Simulation summary

When the band of the antisymmetric deformation of CH3 bonded to Si (6 modes per cell) at the reacting site before the step O-SiMe3* + [AlMe2(OiPr)]2 → O-Al2Me3(OiPr)2* + SiMe4 (earlier: SiMe3(NMe2) binds at O-H and loses NMe2 as HNMe2) on α-cristobalite SiO$_2$(101) surface with 4.9 single silanol groups per nm² (simulation cell of 1.6 nm²) is calculated with PBEsol (remark: such values missed their lab check in r2SCAN+rVV10), the intensity-weighted average harmonic wavenumber is 1388 1/cm.